BaNi2Cu3 (space group No. 63), dilute Co solute
functional: r²SCAN
E_sol(Co_Ni): 0.41 eV
solution energy of Co on the Ni site at saturation: 0.47 eV
ΔV per Co-for-Ni substitution: 2.2 Å3